{"compound": "Ta3VS10", "space_group": "Pm, no. 6", "method": "r2SCAN+D3(BJ)+SOC", "V/N [Å³/atom]": 26.9}
{"compound": "Zr3TiN4", "space_group": "C2/m, no. 12", "system": "point defect O_{N} (next to 2 Ti and 4 Zr), O doping level: 12.5%", "method": "PBEsol+DMFT", "highest long-lived on-site d-electron moment in the paramagnetic (PM) phase [μB]": 0.107, "largest instantaneous d-electron local moment [μB]": 1.437}
{"compound": "TaMoSi2C4", "space_group": "P3m1, no. 156", "system": "(11-20) surface, film 4.7 angstroms in thickness", "method": "hybrid DFT (HSE06)", "remark": "doubtful: it includes the strain energy of another functional's geometry", "surface formation energy [J/m²]": 2.09}
{"compound": "TaWS4", "space_group": "R3m", "system": "As substituting for S (site 4 of 4), 1 in 16", "method": "r2SCAN+D3(BJ)", "density of electronic states g(E) within roughly 0.4 eV on either side of the Fermi level [states/eV per atom]": 0.327}
{"compound": "ZrI2 (zirconium(II) iodide)", "system": "point defect Cl_{I} (site 1 of 2) in a sheet, sublattice concentration 1/24", "method": "SevenNet-0 (machine-learned potential)", "substitution energy [eV]": -0.85}
{"compound": "GeS (germanium(II) sulfide)", "system": "2D slab", "method": "DFT-PBEsol", "ionization potential [eV]": 4.60}
{"compound": "SnGe", "space_group": "Pmma, no. 51", "system": "(001) surface, film thickness: 12.3 Å, termination: H", "method": "hybrid DFT (HSE06)", "ionization potential [eV]": 4.90}
{"compound": "Cd2OS", "space_group": "Cmc21", "system": "(110) surface, 3.5 Å film", "method": "DFT (r2SCAN)", "ionization potential [eV]": 6.07}
{"compound": "TaNb14Rh", "space_group": "P4/mmm, no. 123", "system": "neutral point defect Rh_{Nb} (site 5 of 5), supercell size: 32 atoms, reference: pure elements", "method": "PET-OMat-S (machine-learned potential)", "defect formation enthalpy ΔHf [eV]": -0.75}
{"compound": "PtV2Te6", "space_group": "C2/m", "system": "sheet, 2 layers", "method": "HISS", "theoretical band gap Eg [eV]": 0.00}
{"compound": "AcGaF6", "space_group": "R-3m, no. 166", "system": "(11-20) surface, film 10.7 angstroms in thickness", "method": "DFT-PBEsol", "ionization potential [eV]": 9.01}
{"compound": "ZrNbSb", "space_group": "I4/mmm", "method": "mBEEF", "remark": "doubtful: it includes the strain energy of another functional's geometry", "ΔEf [eV/atom]": -0.63}
{"compound": "MgCd2Te3", "space_group": "P3m1, no. 156", "system": "neutral point defect Li_{i}, periodic cell with 36 atoms", "method": "MS1", "theoretical widest gap in the density of states around EF [eV]": 1.015, "theoretical E_LUMO − E_HOMO [eV]": 0.000}
{"compound": "NiAuIn2", "space_group": "P-3m1, no. 164", "method": "PBEsol+DMFT", "highest long-lived on-site d-electron moment in the paramagnetic (PM) phase [μB]": 0.056, "largest instantaneous d-electron local moment [μB]": 0.949, "mass enhancement factor": 1.115}
{"compound": "Y6SbP2S3", "space_group": "C2/m, no. 12", "system": "point defect Te_{P}, Te doping level: 12.5%", "method": "DFT (r2SCAN)", "density of electronic states g(E) within roughly 0.4 eV on either side of the Fermi level [states/eV per atom]": 0.329}
{"compound": "Cs2HgSnTe4", "space_group": "I-42m, no. 121", "method": "DFT (LDA)", "theoretical Eg (direct) [eV]": 1.193}
{"compound": "Hg4SSe2Te", "space_group": "Pmm2", "system": "As substituting for Se, 1 in 8", "method": "DFT (r2SCAN)", "substitution energy [eV]": 1.12}
{"compound": "Zr2MoN3", "space_group": "C2/m, no. 12", "system": "(100) surface, film 5.7 angstroms in thickness", "method": "BEEF-vdW", "remark": "doubtful: it includes the strain energy of another functional's geometry", "surface formation energy [J/m²]": 2.18}
{"compound": "Ta2V2Si4AsP3", "space_group": "I4mm, no. 107", "method": "DFT-PBEsol", "theoretical band gap Eg [eV]": 0.00}
{"compound": "BiSO3F", "space_group": "P2_1/m, no. 11", "system": "(010) surface, film 10.6 angstroms in thickness", "method": "DFT (LDA)", "ionization potential [eV]": 6.29}
{"compound": "Ba4As2S", "space_group": "Fd-3m, no. 227", "method": "SCAN0", "theoretical band gap Eg [eV]": 2.23}
{"compound": "rock-salt YS", "space_group": "Fm-3m", "system": "(001) surface, 13.6 Å film", "method": "mBEEF", "remark": "doubtful: it includes the strain energy of another functional's geometry", "surface formation energy [J/m²]": 0.47}
{"compound": "Rb2PdI6", "space_group": "I4/m", "system": "neutral I vacancy (5-fold site), 36-atom cell, from the pure elements", "method": "MS2", "remark": "doubtful: it includes the strain energy of another functional's geometry", "defect formation enthalpy ΔHf [eV]": 0.78}
{"compound": "La6GeSe5", "space_group": "C2/m, no. 12", "system": "point defect I_{Se} (site 3 of 3), sublattice concentration 1/15", "method": "DFT (r2SCAN)", "density of electronic states g(E) within roughly 0.4 eV on either side of the Fermi level [states/eV per atom]": 0.519}
{"compound": "SrSn2Te3", "space_group": "Immm", "method": "hybrid DFT (HSE06)", "ΔEf [eV/atom]": -0.80}
{"compound": "CdZn2Te3", "space_group": "P3m1, no. 156", "system": "neutral point defect V_{Zn} (site 4 of 4), periodic cell with 36 atoms", "method": "DFT (LDA)", "remark": "doubtful: the moment doesn't fit the electron count, so bands are partly filled on this k-mesh", "total magnetic moment per cell [μB]": 0.755, "maximum spin magnetic moment on a single atom [μB]": 0.115}
{"compound": "Ca2Zn4Ga3Al", "space_group": "C222, no. 21", "system": "point defect Pb_{Ga} (5-fold site), sublattice concentration 1/9", "method": "DFT (r2SCAN)", "substitution energy [eV]": 0.55}
{"compound": "La2YSb2", "space_group": "P4/mbm", "method": "PET-OMAD-S (machine-learned potential)", "second-order elastic constant C44 [GPa]": 37.61, "Hill-averaged Poisson ratio": 0.313, "longitudinal acoustic velocity (polycrystalline average) [km/s]": 3.631, "vt (polycrystal) [km/s]": 1.894, "θD^el [K]": 201.6}
{"compound": "Sr3SiO5", "space_group": "I4/mcm", "system": "La substituting for Sr (10-fold site), 1 in 12", "method": "DFT-PBEsol", "remark": "doubtful: the moment doesn't fit the electron count, so bands are partly filled on this k-mesh", "total magnetic moment per cell [μB]": 0.552, "maximum spin magnetic moment on a single atom [μB]": 0.120}
{"compound": "Ba5Sr4Mg", "space_group": "P4/mmm", "system": "(101) surface, 8.6 Å film", "method": "hybrid DFT (HSE06)", "theoretical band gap Eg [eV]": 0.00}
{"compound": "CoNi6Cu", "space_group": "P4/mmm, no. 123", "system": "point defect Pd_{Ni} (next to 4 Co and 8 Ni), sublattice concentration 1/24", "method": "PET-OMat-S (machine-learned potential)", "substitution energy [eV]": 0.31}
{"compound": "TlSe-type InGaTe2", "space_group": "I4/mcm, no. 140", "system": "(100) surface, film 8.3 angstroms in thickness", "method": "DFT (r2SCAN)", "surface formation energy [J/m²]": 0.16}